Calculated properties

* reaction MoH2Cp2* → MoHCp2* + H* on Mo(110) precovered with 1.1 (Cp) per nm², surface cell area 1.75 nm²: rev-vdW-DF2 Mo-H distance in the transition state (breaking bond) 2.40 Å, magnitude of the transition state's imaginary frequency (rigid slab) 380 cm-1, net Bader charge on the adsorbate in the transition state -1.73 e, zero-point correction to the forward barrier -0.06 eV